First-principles data

Within r2SCAN on HSE06 geometries, Sc on Hf's site next to W on Hf's site in monoclinic HfO2 (space group P21/c) (charge -1, spin 1, about C1 symmetry, nucleus: O with 2 Hf at 2.04 to 2.10 Å and 1 W at 2.06 Å, 2.06 Å from the atom with the most spin) is found to have a CQ(¹⁷O) of -2.72 MHz and a N↑ − N↓ in the atom's Voronoi cell of 0.087 electrons.
Within HSE06 on r2SCAN geometries, an added Ni atom in a-Zr2Al2O7 (ground-state site in each structural model, averaged over models) (remark: not checked against measurements; a learned potential made the glass) is found to have a (3+/2+) charge transition level above the VBM of 0.77 eV and a (2+/1+) charge transition level above the VBM of 3.28 eV.
SiH3 on the Si-terminated (111) surface of CoSi2 precovered with 9.9 Cl/nm² (slab cell with a surface area of 1.12 nm²) was studied in rev-vdW-DF2 (remark: the surface itself rearranges; the layer rearranges into a lower form than its reference; an adsorbed state may be short-lived; the layer has a lower arrangement that the search missed; may include a further rebuilding of the surface), where its net Bader charge of the adsorbate equals 0.22 e, its Δφ on adsorption equals -0.08 eV and its wavenumber of the stiffest harmonic adsorbate mode equals 2209 cm⁻¹.
an O vacancy in the interfacial region between Al2O3 and the As-terminated In0.5Ga0.5As(001) substrate (4.6 Å into the amorphous Al2O3 from interface 2, the lower As-terminated (001) face of In0.5Ga0.5As against Al2O3, at a site bonded to 3 Al) was studied in DFT-r2SCAN (remark: one site in one model; shallow levels aren't counted), where its stable charge state for EF from EV to EC in In0.5Ga0.5As equals 0.00 e.
The recoil ejection of O from the surface of initially bare cubic TaN(100), then modified (added O: 2.6 per nm²) (outward normal impulse on an outermost oxygen atom bound to 1 surface tantalum atom, recoil energy 9.244 eV, one trajectory in a 0.77 nm² simulation cell at 0 K) was studied in r2SCAN molecular dynamics, where its ΔE_pot(t = 5.46 fs) equals 3.21 eV, its ΔE_pot(t = 12.84 fs) equals 6.19 eV, its ΔE_pot(t = 23.18 fs) equals 7.52 eV, its ΔE_pot(t = 34.46 fs) equals 8.11 eV and its ΔE_pot(t = 50.81 fs) equals 8.49 eV.
HCOOH* dissociation into CHOH* + O* on the Rh(211) surface at an acac coverage of 1.7 nm⁻² (1.78 nm² cell, acac: acetylacetonate) was studied in RPBE//rev-vdW-DF2 (remark: any barrier to entering the layer is left out), where its apparent activation barrier, referenced to the gas-phase reactant equals 0.90 eV.
Within r2SCAN on r2SCAN+rVV10 geometries, 2H-WSe2 (P63/mmc) containing 2.0×10²¹ cm⁻³ substitutional Br_Se defects (6.25% of Se sites) (bulk layered phase, periodic dopants (q = 0), cell fixed to the undoped r2SCAN+rVV10 lattice) (remark: not checked against measurements) is found to have a SOC-induced change in EF − E_CBM (undoped host, rigid-band approximation, same electron concentration) of -0.016 eV.
An O atom (bonded to 4 In at 2.09 to 2.18 Å) in non-crystalline In-Zn oxide of metal composition In:Zn = 5:1 (quenched sample no. 3, free of defects) was studied in DFT-r2SCAN (remark: such values missed their lab check; a learned potential made the glass), where its ¹⁷O quadrupole coupling C_Q (eQV_zz/h) equals 2.04 MHz and its quadrupolar asymmetry parameter ηQ equals 0.09.
Within HSE06 on r2SCAN geometries, the 96 O atoms in amorphous Ga-Zn oxide (Ga:Zn = 2:1) (defect-free, quenched sample 7) (remark: such values missed their lab check; a learned potential made the glass) is found to have a mean absolute ¹⁷O quadrupolar coupling constant C_Q over all sites of 5.05 MHz, a mean absolute value of C_Q (e²qQ/h) for ¹⁷O at the 3 sites bound to 2 metal centres of 5.48 MHz, a mean absolute value of C_Q (e²qQ/h) for ¹⁷O at the 81 sites bound to 3 metal centres of 5.30 MHz and a mean absolute value of C_Q (e²qQ/h) for ¹⁷O at the 12 sites bound to 4 metal centres of 3.32 MHz.
Within PBE0-D3(BJ)//ωB97X-D3(BJ), the abstraction reaction Nb(CH3)3Cl2 + CH3 → Nb(CH3)3Cl + CH3Cl in the gas phase (remark: the same calculation in ωB97M-V missed its lab check on transition metals' reaction enthalpies) is found to have a heat of reaction ΔH at 298 K of 21.1 kJ mol⁻¹.
Within DFT-r2SCAN, PtAl2 (platinum dialuminide) (space group No. 225) (fluorite structure, [100] tension at a constant hydrostatic pressure of 8 GPa, other stress components relaxed, stress and strain relative to the hydrostatic state) (remark: past the first instability in r2SCAN) is found to have a separation of the neighboring aluminum atoms pulled apart most under tensile loading to 55% strain of 4.496 angstrom, a separation of the neighboring aluminum atoms pulled apart most under tensile loading to 57.5% strain of 4.568 angstrom, a separation of the neighboring aluminum atoms pulled apart most under tensile loading to 60% strain of 4.641 angstrom, a separation of the neighboring aluminum atoms pulled apart most under tensile loading to 62.5% strain of 4.713 angstrom and a separation of the neighboring aluminum atoms pulled apart most under tensile loading to 65% strain of 4.786 angstrom.
A Cl atom (bonded to Hf; one of 4 alike) of intact adsorbed HfCl4 on β-Si3N4(0001) with 6.0 Si-H and 6.0 NH per nm² (surface concentration Γ = 0.67 nm⁻²) was studied in HSE06 ΔSCF on r2SCAN+rVV10 geometries (remark: its lab check passed, but had no case like this), where its Cl 2p3/2 core-level binding energy (CLBE, from the surface's pre-adsorption vacuum level, aligned to one measured peak) equals 204.38 eV.
Within RPBE on r2SCAN geometries, Fe hopping between interstitial positions in MoSi2 (molybdenum disilicide) (space group No. 139) (remark: not checked against measurements; may not be converged with the cell's size) is found to have a highest saddle-point energy along the Fe diffusion path relative to bulk Fe of 5.79 eV.
an As vacancy in the interfacial region between HfO2 and the In-terminated InAs(001) substrate (at 5.0 Å into InAs off interface 1, the cation-terminated InAs (001) upper face bordering HfO2, with bonds to 4 In) was studied in DFT-HSE06 (remark: one site in one model; one charge is only metastable; this method missed its lab check; includes rebonding), where its optical (vertical) defect level for charge +2 → +1, referenced to the valence band edge of InAs equals 0.53 eV, its structural relaxation energy after vertical charging, q = +2 to q = +1 equals 0.81 eV and its offset ΔQ of the potential energy minima in the configuration coordinate diagram, +2/+1 equals 11.0 amu^½ Å.
Within r2SCAN+rVV10, the band of the bend of OH bonded to two Al and Hf (the lower in wavenumber of 2 such; 2 modes per cell) at the reacting site after the step O-H* + HfBr4 → O-HfBr3* + HBr on hydroxyl-terminated α-Al2O3(0001) (15.3 μ-OH/nm²) (1.4 nm² per periodic cell) (remark: not checked against measurements; the product may have lower forms) is found to have an IR intensity per cell with the field normal to the surface of 8.2 km/mol.
Within DFT-r2SCAN, an In atom (bonded to 5 O; to 6 O without the defect; 2.18 Å from the defect) at an O vacancy (charge +2; the missing O was bonded to 1 In and 2 Ga; nearest metals Ga at 1.9 Å, In at 2.2 Å, Ga at 2.3 Å, Ga at 3.2 Å and Ga at 3.3 Å) in non-crystalline In-Ga oxide of metal composition In:Ga = 1:5 (remark: not checked against measurements; a learned potential made the glass; without the cell's charged background, about 0.2 eV higher per unit of positive charge; with the core hole its sign may differ) is found to have an initial-state In 1s core-level shift (CLS) from the mean In binding energy in the defect-free film of 0.39 eV and a defect-induced initial-state shift in the In 1s binding energy of the same atom of 0.33 eV.
Within r2SCAN+rVV10, polar orthorhombic (Pca21) ZrO2 ((011) film at 0% biaxial strain, uniform polarization reversal through the tetragonal structure) is found to have a transition-state volume per cation of 34.06 Å³ and a calculated E_gap (at the transition state) of 4.72 eV.
Within HSE06 on r2SCAN geometries, an O atom (bonded to 2 In and 1 Ga; 3.55 Å from the defect) at an O vacancy holding one H (charge +1; as H on metal; the missing O was bonded to 1 In and 2 Ga; nearest metals Ga at 1.9 Å, In at 2.2 Å, Ga at 2.4 Å, Ga at 2.9 Å and Ga at 3.5 Å) in non-crystalline In-Ga oxide of metal composition In:Ga = 1:1 (remark: such values missed their lab check; a learned potential made the glass) is found to have a ¹⁷O quadrupole coupling C_Q (eQV_zz/h) of 4.49 MHz.
Al(CH3)2Cl adsorbed on Al-terminated γ-TiAl(110) precovered with 17.5 Al per nm² (slab cell with a surface area of 1.37 nm²) was studied in rev-vdW-DF2 (remark: an adsorbed state may be short-lived), where its nearest-neighbor distance from adsorbate Al to surface Al equals 2.66 angstrom, its minimum adsorbate–surface Cl–Al distance equals 2.31 angstrom, its adsorbate Al–C bond length equals 1.97 angstrom and its adsorbate Al–Cl bond length equals 2.40 angstrom.
Within DFT-HSE06, an O vacancy with added H near the Al2O3/GaN(0001) interface (a-Al2O3/GaN(000-1) N-face, interface 2, 1.1 Å into the a-Al2O3) (remark: one site in one model; the defect moves or rebonds away from this site; the passivant doesn't stay bonded at the defect; includes a wider rearrangement of the stack; its depth differs with its charge; not checked against measurements) is found to have an Eb(H) at constant q = 0 (vs. free H atom, Eb > 0 means bound) of 1.56 eV and a H binding energy Eb (free-atom reference, positive if bound, EF at the GaN CBM) of 2.03 eV.
The reaction O-H* + MoO2Cl2 → O-MoO2Cl* + HCl (first ligand exchange) on hydroxylated MgO(111), with 13.1 bridging OH per nm² (0.91 nm² cell) was studied in HSE06-D3(BJ)//r2SCAN+rVV10 (remark: r2SCAN+rVV10 missed its lab check on barriers), where its forward barrier, highest climb from a minimum to a saddle point equals 0.29 eV.
A surface Al atom (bonded to F and 3 N; 1.7 Å below the adsorbate-free surface's top heavy atom; one of 3 alike) beside intact adsorbed AlMe3 on AlN(0001) with 3/4 ML of F (1 ML = one per top-layer Al atom) (surface concentration Γ = 1.00 nm⁻²) was studied in r2SCAN ΔSCF on r2SCAN+rVV10 geometries (remark: its lab check passed, but had no case like this; the slab has an unscreened polarization field; the slab's own field lowers the top's lines by roughly 0.55 eV against the substrate's; a bond of the surface opens), where its ΔEB(Al 2p3/2) relative to the substrate line equals -0.31 eV and its Al 2p3/2 initial-state shift vs. the substrate line equals -0.71 eV.
Within DFT-r2SCAN, Mn diffusing by the vacancy mechanism in IrAl (space group No. 221) (occupying the Ir lattice site, associated with a missing Ir atom) (remark: this method missed its lab check; the ideal crystal is unstable in this method; may not be converged with the cell's size; an upper bound) is found to have an activation energy of diffusion at a fixed vacancy concentration of 5.15 eV.
Within PW6B95-D3(BJ)//ωB97X-D3(BJ), the gas-phase protolysis TaH3Cp2 + HCl → TaH2Cp2Cl + H2 (remark: the same calculation in ωB97M-V missed its lab check on transition metals' reaction enthalpies) is found to have a heat of reaction ΔH at 298 K of -78.6 kJ mol⁻¹.